Computed values

gaseous RhCp(CO)(thf), name: carbonyl(cyclopentadienyl)(tetrahydrofuran)rhodium; ωB97X-D3(BJ); Rh Hirshfeld charge 0.17 e; Hirshfeld charge of the cyclopentadienyl ligand -0.18 e; CO ligand charge (Hirshfeld) -0.18 e; summed Hirshfeld atomic charges of the THF ligand 0.19 e